α-gallium mononitride, vacancy–Be defect pair (Vac_Ga–Be_Ga), charge -1, spin 3/2, about C1 symmetry, nucleus: Ga with 4 N at 1.93 to 1.95 Å, 3.93 Å from the atom with the most spin
functional: PBEsol on HSE06 geometries
remark: the isotropic part lacks core polarization
isotropic ⁶⁹Ga hyperfine coupling a: -26.8 MHz
axial ⁶⁹Ga hyperfine coupling b (A∥ = a + 2b): 1.03 MHz